ZnTe:As (F-43m, [As] = 1.1×10²¹ cm⁻³, 6.25% of the Te sublattice), ordered neutral dopants, r2SCAN+rVV10 lattice parameters of the pristine host, spin-orbit coupling neglected; HSE06 on r2SCAN geometries (remark: this method missed its lab check); Moss–Burstein shift from rigid-band doping of the pure host to the same hole concentration: 0.465 eV; optical m* (undoped host, RBA, same hole density p): 0.533 m₀; unscreened plasmon energy of the undoped host at matched hole density in the rigid-band approximation (RBA): 1.70 eV
InSb:Te (F-43m, N_Te = 4.5×10²⁰ cm⁻³, 3.12% of Sb sites), ordered neutral dopants, r2SCAN+rVV10 lattice parameters of the pristine host, spin-orbit coupling neglected; LAK on r2SCAN geometries (remark: the same calculation in HSE06 missed its lab check; the sampled k-points may miss some valleys); blue shift of the absorption edge of the undoped host at the same electron concentration in jellium: 0.930 eV; m*_opt (undoped host + jellium, same electron concentration): 0.185 m₀; unscreened plasma frequency of the undoped host with the same number of electrons in a jellium background: 1.83 eV